Within PBE+D3(BJ), a neutral In-on-Ga antisite (next to 1 In and 3 Se) in trigonal In$_2$Ga$_2$Se$_3$Te [P3m1] (32-atom supercell, referenced to the pure elements) is found to have a formation enthalpy of 0.03 eV. Within SevenNet-l3i5 (machine-learned potential), a neutral missing Al atom in cubic Al$_3$GaN$_4$ [Pm$\bar{3}$m] (32-atom supercell, referenced to the pure elements) is found to have a formation enthalpy of 6.42 eV. Within MACE-MPA-0+D3(BJ) (machine-learned potential), a neutral missing N atom (next to 2 Ge and 1 Si) in tetragonal Ge$_5$SiN$_8$ [I$\bar{4}$] (28-atom supercell, referenced to the pure elements) is found to have a formation enthalpy of 2.76 eV. A neutral missing Se atom in trigonal WMoS$_3$Se [P3m1] (24-atom supercell, referenced to the pure elements) was studied in PBE+D3(BJ), where its formation enthalpy equals 2.75 eV. A neutral missing Sn atom in D019 Ti$_3$Sn [P6$_3$/mmc] (supercell of 24 atoms, under tin-rich conditions) was studied in PET-MAD-S 1.6 (machine-learned potential), where its formation enthalpy equals 3.77 eV. Within PET-OMAD-S (machine-learned potential), a neutral missing Si atom in tetragonal Si$_2$GeSn [P$\bar{4}$m2] ((001) biaxial strain ε = +2%, 32-atom cell, relative to the pure elements) is found to have a formation enthalpy of 1.78 eV. A neutral missing C atom (next to 3 Hf and 2 Ta) in hexagonal TaHfC$_2$ [P$\bar{6}$m2] (32-atom supercell, referenced to the pure elements) was studied in PET-MAD-S 1.6 (machine-learned potential), where its formation enthalpy equals 2.26 eV. Within GGA-PBE, a neutral O vacancy (site 4 of 4) in Ge3SiO8 [P2/m] (48-atom cell, from the pure elements) is found to have a formation enthalpy of 4.09 eV. Within PET-MAD-S 1.6 (machine-learned potential), a neutral missing W atom in rhombohedral MoW$_2$N$_3$ [R32] (24-atom supercell, referenced to the pure elements) is found to have a formation enthalpy of -2.33 eV. Within MACE-MPA-0 (machine-learned potential), a neutral missing O atom (next to 1 Ga and 3 In) in rhombohedral IGZO [R3m] (28-atom supercell, referenced to the pure elements) is found to have a formation enthalpy of 4.59 eV. A neutral In-on-Ga antisite in In2GaAlP4 [P-42m] (32-atom cell, from the pure elements) was studied in GGA-PBE, where its formation enthalpy equals 0.32 eV. A neutral missing Si atom (site 1 of 4) in monoclinic Ti$_4$PtNi$_3$Si$_4$ [Pm] (24-atom supercell, referenced to the pure elements) was studied in r²SCAN, where its formation enthalpy equals 3.96 eV.